[r2SCAN+rVV10//rev-vdW-DF2] CH3C(C)CHC(CH3)CHO* → CH3C(C)CC(CH3)CHO* + H* on Ru(10-11) (remark: not checked against measurements): reaction energy (each species adsorbed separately) = -0.35 eV
[rev-vdW-DF2] hydroxylated α-cristobalite SiO2(101) (single silanols, 4.9 OH/nm²), band of the rock of CH3 bonded to N (mixed with the symmetric N-C stretch of CH3 bonded to N; the 5th highest in wavenumber of 5 such; one mode per cell) at the reacting site after the step O-H* + SiMe2(NMe2)2 → O-SiMe(NMe2)2* + CH4, A_cell = 1.6 nm² (remark: such values missed their lab check in r2SCAN+rVV10; the product may have lower forms): harmonic wavenumber = 998 cm-1
[ωB97M-V//ωB97X-D3(BJ)] the gas-phase dissociation CF3CH=CHF⁻ → CF3CHCF⁻ + H, parent molecule: (E)-1,3,3,3-tetrafluoropropene (remark: not checked against measurements; the ion is at best metastable): dissociation energy at 0 K = 2.05 eV
[HSE06] oxygen interstitial defect in a-In-Zn-O, In/Zn = 1/2, site where the 0 charge state forms a peroxide anion, one O coordinated to three Zn at 2.04, 2.05 and 2.11 Å, the other to two Zn at 2.01 and 2.02 Å (remark: a learned potential made the glass; not checked against measurements, and a related check on crystals missed; one site in one model): transition level above valence band (0/-2) = 1.77 eV
[ωB97M-V//ωB97X-D3(BJ)] gas-phase NH3⁺ formation via e⁻ + Pt(CO)2(NH3) → Pt(CO)2 + NH3⁺ + 2e⁻ (remark: not checked against measurements): thermochemical threshold energy at 0 K = 10.57 eV
[r2SCAN] polar orthorhombic (Pca21) ZrO2 with Lu on 6.25% of the cation sites and compensating vacancies on 1.56% of the O sites, (001) film at -2% biaxial strain, one quasi-random Zr30Lu2O63 cell, single domain, axis 1 the long one and 3 along the polarization as counted from fluorite (remark: not checked against measurements): piezoelectric constant e31 = -0.58 C/m², piezoelectric constant e32 = -1.78 C/m², piezoelectric constant e15 = -0.01 C/m², piezoelectric constant e24 = 0.84 C/m²
[rev-vdW-DF2] the reaction Ni(PF3)4* → Ni(PF3)3* + PF3* on Ni/Si-terminated NiSi(111) (remark: this method puts whole depositions too far uphill): reaction energy (each species adsorbed separately) = -1.17 eV
[TASK] oxygen vacancy (V_O) close to the interface between amorphous HfO2 and amorphous InGa3Zn2O8, a-InGa3Zn2O8 side of interface 1, d = 1.4 Å (remark: one site in one model; a metastable level in HSE06; the glass itself may hold the carrier; includes a wider rearrangement of the stack; the same calculation in HSE06 missed its lab check): transition level above valence band of amorphous InGa3Zn2O8 (+1/0) = 1.84 eV